DFT results

formula	symmetry	system	method	remark	result	expt.
PbSi2Ge3	P3m1	+1.5% (0001) biaxial strain	PBE	-	electronic DOS in a window of about ±0.2 eV centered on the Fermi energy 0.133 states/eV per atom; E_strained − E_unstrained 4.013 meV atom⁻¹; average in-plane stress (σxx + σyy)/2 (tensile > 0) 1.623 GPa	-
fcc Fe	-	-	PBE	not the ground state	c12 148.8 GPa; c44 180.4 GPa; highest spin moment of any atom 1.034 μ_B; ν_VRH 0.231; longitudinal acoustic velocity (polycrystalline average) 6.701 km/s; transverse elastic wave velocity in the polycrystal 3.964 km/s	C12 122 GPa (γ (fcc), single crystal, 1428 K, adiabatic, approximate), C44 77 GPa (fcc, 1428 K), ordered moment 0.7 μB (fcc, for Fe, metastable fcc phase); Fe (Im-3m): Poisson's ratio 0.28 (welded), longitudinal speed of sound 5.95 km/s (polycrystal, electrolytic), transverse speed of sound 3.23 km/s (293 K, isotropic solid)